Simulation summary

a tetragonal TiAuAl(1 1 0) slab in No. 107 (6.2 Å thick) was studied in EAM (force field), where its surface energy per unit area equals 1.06 J/m2.
Within HSE, a hexagonal Mg$_3$N$_2$(10$\bar{1}$0) slab in No. 194 (9.0 Å thick) is found to have a surface energy per unit area of 1.37 J/m2.